Compound	Case	Functional	Remark	Change in slab spin moment due to the molecular overlayer (ferromagnetic state) [μB per molecule]
bare Ni(111)	ordered monolayer of the alcohol C10H5F17O (R-OH → RO* + ½ H2, R = 1H,1H,2H,2H-perfluorodecyl), 2.75 molecules per nm², 1 per cell	BEEF-vdW on rev-vdW-DF2 geometries	not checked against measurements; uncertain by about 0.2 μB	0.1